DFT results

BiCuO2 [P2_1/m], biaxial ε∥ = -2.25%, (001) plane by GW (G0W0@PBE) -> theoretical smallest direct gap 1.545 eV